r2SCAN meta-GGA run on vacant In site near the interface of Al2O3 with In-terminated InP(001), 1.2 Å deep in InP, measured from interface 1 (upper cation-terminated (001) face of InP against Al2O3), 2 O + 2 P neighbours (remark: one site in one model; shallow levels aren't counted; the defect moves or rebonds away from this site; includes a wider rearrangement of the stack; a charge may be bound only by the small cell) finished: energetically favoured charge state with EF at the top of the InP valence band = 3 e, lowest-energy charge state with the Fermi level at the InP CBM = -1 e